With HSE06 on r2SCAN geometries, we obtain for a Zn atom (bonded to 4 O; to 5 O without the defect; 2.26 Å from the defect) at an O vacancy holding one H (charge +1; as H on metal; the missing O was bonded to 2 In and 1 Zn; nearest metals In at 2.1 Å, In at 2.1 Å, Zn at 2.3 Å, Ga at 2.9 Å and Zn at 3.1 Å) in amorphous InGaZnO4 (remark: such values missed their lab check; a learned potential made the glass; the structure isn't a minimum in HSE06) a ⁶⁷Zn quadrupole coupling constant (C_Q) of -21.1 MHz.